PET-OMat-S (machine-learned potential) predicts that TaW2Mo in F-43m has a volume per atom of 16.5 Å3/atom.
r2SCAN+D3(BJ) gives V$_{2}$SeS$_{3}$H$_{2}$ in No. 6 a calculated bandgap energy of 0.97 eV.
PBEsol predicts that the (1 0 1) surface of Ti$_{2}$NbRu$_{3}$ in No. 123 (d$_{slab}$ = 8.7 Å) has an E$_{vac}$ − E$_{F}$ of 3.93 eV.
r2SCAN gives Hf$_{3}$ScZn$_{2}$Al$_{6}$ in No. 160 a theoretical density of 7.146 g cm⁻³, an avg. NN distance r$_{NN}$ of 2.744 Å, a cell length a of 5.270 Å, a cell parameter along the c axis of 25.31 Å, an average distance between Sc and its 16 nearest neighbours of 3.111 Å and an average distance between Hf and its 16 nearest neighbours of 3.101 Å.
GAM predicts that the (1 0 0) surface of LaInO in No. 129 (d$_{slab}$ = 10.1 Å) (remark: doubtful: it includes the strain energy of another functional's geometry) has a surface formation energy of 0.60 J m-2.
SOGGA gives a (010)-cut slab of ScZrZn$_{2}$ (approx. thickness: 14 Å, orientation: {110} (parent cubic basis)) an electronic density of states near the Fermi level (within about 0.2 eV) of 0.906 states/eV per atom.
PET-MAD-S 1.6+D3(BJ) (machine-learned potential) gives a 2D sheet of LuInI$_{6}$ in No. 5 (1-layer-thick film) a cleaving energy of 0.19 J m-2.
PBEsol predicts that LaInZnTe3 in P21/m has a bulk elastic modulus of 24 GPa.
SevenNet-0 (machine-learned potential) predicts that the point defect Ag$_{\mathrm{Pt}}$ in Sr$_{6}$RhPt in No. 163 (1 out of 4) has a substitutional energy of 1.51 eV.
WC predicts that the (10$\bar{1}$0) surface of HfMo$_{2}$N$_{3}$ in No. 182 (d$_{slab}$ = 4.3 Å) (remark: doubtful: it includes the strain energy of another functional's geometry) has a surface formation energy of 2.82 J m-2.
HSE06 gives the neutral point defect V$_{\mathrm{Zn}}$ (site 7 of 8) in ordered ZnS$_{0.375}$Te$_{0.625}$ in No. 6 (32-atom supercell) a calculated largest E$_{g}$ near the Fermi energy of 1.805 eV and a calculated gap between the highest occupied and lowest unoccupied levels of 0.000 eV.
r2SCAN-L gives a neutral Cs interstitial in Cs5HF4 in I4/m (30-atom cell) a net μ$_{spin}$ per cell of 1 Bohr magnetons and a largest atomic spin magnetic moment of 0.042 Bohr magnetons.
HSE06 predicts that the (0 0 1) surface of PtS$_{2}$ (platinum disulfide) in No. 227 (d$_{slab}$ = 7.5 Å) (remark: doubtful: it includes the strain energy of another functional's geometry) has a surface formation energy of 0.90 J m-2.
r2SCAN predicts that a (101) film of Au2SiTe4 (about 10 Å thick (on the ordered crystal's own axes)) has an electronic density of states near the Fermi level (within about 0.2 eV) of 0.599 states/eV per atom.
HSE06+D3(BJ) predicts that a 2D sheet of ordered InTe$_{0.5}$Se$_{0.5}$ in No. 164 (1-layer-thick film) (remark: doubtful) has an electron affinity of 3.92 eV.
PBEsol gives the (1 0 0) surface of RuB (ruthenium monoboride) in No. 71 (d$_{slab}$ = 4.3 Å) an electronic density of states near the Fermi level (within about 0.2 eV) of 0.691 states/eV per atom.
PBEsol+DMFT predicts that VGeO$_{4}$ in No. 109 has a highest long-lived on-site d-electron moment in the paramagnetic (PM) phase of 1.012 Bohr magnetons and a max. instantaneous d moment of 1.548 Bohr magnetons.
r2SCAN predicts that a neutral Ge-on-Pd antisite in HfPdGe in P63mc (36-atom cell) has an electronic density of states near the Fermi level (within about 0.4 eV) of 0.294 states/eV per atom.
r2SCAN gives the point defect Mn$_{\mathrm{Al}}$ in purple plague (AuAl$_{2}$) in No. 225 (1 out of 16) a substitutional energy of 0.69 eV.
PBEsol predicts that the (10-10) surface of NbCu2 in P63/mmc (8.4 Å film) has an electronic density of states near the Fermi level (within about 0.2 eV) of 1.094 states/eV per atom.
PBEsol gives Zr$_{2}$Sn in No. 129 a formation energy from the elements of -0.53 eV per atom.
SG4 gives the (10$\bar{1}$0) surface of CaPtSn in No. 189 (d$_{slab}$ = 6.4 Å) an electronic density of states near the Fermi level (within about 0.2 eV) of 0.471 states/eV per atom.
TASK gives Sc$_{2}$C$_{3}$N$_{6}$ in No. 155 an electron band mass of 0.99 m₀.
HSE06 gives Mg$_{2}$Sc$_{3}$Ni$_{3}$ in No. 193 an electronic density of states near the Fermi level (within about 0.4 eV) of 0.614 states/eV per atom.